amorphous phase of SnO2, one Ne atom, at one cell's bottleneck, in a ring of 6 Sn and 6 O atoms, centred 1.53 Å from the nearest atom of the undisturbed glass, closest contact Ne to O 2.14 Å
functional: r²SCAN on r²SCAN+rVV10 geometries
remark: not checked against measurements; a learned potential made the glass; bonds of the glass change
gas permeation barrier, taken as the maximum insertion energy along the easiest path through the glass with respect to the free gas: 2.64 eV
E_a for diffusion (highest transition state on the easiest route through the glass vs. the most stable site): 2.64 eV